We ran r²SCAN + T-matrix and Boltzmann transport on iron substituting for gallium in GaInZnO4 (R3m, No. 160) (ordered structure, neutral defect, 5 unpaired electrons, defect concentration 1 × 10²⁰ cm⁻³, directionally averaged) (remark: this method missed its lab check; leaves out scattering by the defect's spin or reorientation; the real, disordered material conducts heat much less well) and found that its κ_lat at 300 K with boundary scattering (L = 20 nm) is 5.73 W/(m K), its κ_lat at 300 K with boundary scattering (L = 100 nm) is 10.4 W/(m K) and its κ_lat at 300 K with boundary scattering (L = 1000 nm) is 17.6 W/(m K).
When H2 adsorbed on a full inhibitor layer of ethanol (bound by EtOH + OH* → C2H5O* + H2O; 3.4 per nm²) on amorphous SiO2 surface bearing 4.1 OH groups per nm² (1.45 nm² supercell, gas pressure 10 Pa) is calculated with transition-state theory on ωB97M-V//r²SCAN+rVV10 (remark: r2SCAN+rVV10 missed its lab check on layers' densities and losses; one patch of a glass that a learned potential made; the slab has a lower form), the log10 of the fractional coverage of physisorbed or chemisorbed intact molecules in equilibrium with the gas at 250 °C, not counting reactions is -6.8.
When substitutional hydrogen on an oxygen site, H_O, in amorphous indium gallium zinc oxide (In:Ga:Zn = 1:1:2) (total charge -1, r(H–Zn)₁ = 1.65 Å, r(H–Zn)₂ = 1.67 Å, r(H···O) = 2.88 Å to the nearest O) is calculated with r2SCAN (remark: a learned potential made the glass; this method's wavenumbers just missed their lab check), the highest H vibrational frequency in the harmonic approximation is 1452 cm-1 and the Bader charge of the hydrogen atom is -0.42 e.
When the gas-phase reaction IrCl3 → IrCl2 + Cl is calculated with ωB97M(2)//PBE0-D3(BJ) (remark: not checked against measurements; spin-orbit coupling is treated only roughly), the bond dissociation enthalpy at 298 K is 246.0 kJ mol⁻¹.